the reaction Ru(hfac)2(CO)2* + O* → Ru(CF3C(O)CC(CF3)O)(hfac)(CO)2* + OH* on Ru(0001) precovered with 5.0 O per nm² (1.59 nm² cell, hfac: hexafluoroacetylacetonate) was studied in r2SCAN+rVV10//rev-vdW-DF2 (remark: the same calculation in rev-vdW-DF2 missed its lab check on clean surfaces' barriers; the clean surface's cell may differ in width), where its change in transition-state energy from the clean surface, with both energies relative to the gas equals 1.33 eV.
Within RPBE//rev-vdW-DF2, H$_{2}$O$_{2}$(ads) → OOH(ads) + H(ads) on Mo(110) at a CO precoverage of 12.5 nm⁻² (1.12 nm² surface supercell) (remark: the barrier may be far too high, as the path may not begin at the reactant's lowest pose; only an estimate, as no saddle converged; a reactant or product has no intact minimum; the clean surface's value is doubtful) is found to have a change in transition-state energy from the clean surface, with both energies relative to the gas of 1.93 eV.
the reaction Rh(hfac)(CO)2* → Rh(CF3C(O)CC(CF3)O)(CO)2* + H* on Rh(211) precovered with 1.1 hfac per nm² (1.78 nm² cell, hfac: hexafluoroacetylacetonate) was studied in optB88-vdW//rev-vdW-DF2 (remark: the same calculation in rev-vdW-DF2 missed its lab check on clean surfaces' barriers; a lower path, on which other bonds change too, may exist; it binds differently on the clean surface), where its change in transition-state energy from the clean surface, with both energies relative to the gas equals 1.10 eV.